* orthorhombic Ir2MoTa (Cmmm): DFT-PBEsol formation energy -0.46 eV per atom
* rhombohedral RbTe2Y (R-3m): DFT-PBEsol hole mass (harmonic mean over directions) 0.317 m_e, shear modulus (Hill average) 17.84 GPa, Young's modulus (Hill average) 44.66 GPa, elastic constant C11 55.51 GPa, elastic constant C12 15.50 GPa
* orthorhombic Ca2CoNiP4Pd2 (C222): DFT-r2SCAN (remark: without LO-TO splitting) highest zone-center phonon 384 cm⁻¹
* InBSb2 (P-4m2), +1.6% uniaxial strain along [001], other dimensions held: TM density of states within about 0.2 eV of the Fermi level 0.144 states/eV per atom, energy relative to the unstrained cell 2.098 meV/atom, uniaxial stress, positive in tension 1.734 GPa
* Cs2LiTlCl6 (Fm-3m), +1% biaxial strain in the (001) plane: SevenNet-l3i5 (machine-learned potential) energy relative to the unstrained cell 0.348 meV/atom, mean in-plane stress, positive in tension 0.183 GPa
* trigonal Au2P2Zr (P-3m1): WC density of states within about 0.2 eV of the Fermi level 0.165 states/eV per atom
* TiMoCN (Pmm2): DFT-PBEsol Poisson's ratio (Hill average) 0.248, longitudinal speed of sound in a polycrystal 8.828 km/s, transverse speed of sound in a polycrystal 5.107 km/s, elastic Debye temperature 784.2 K
* trigonal As2Ba2Sr (P-3m1): DFT-PBEsol calculated smallest direct gap 0.546 eV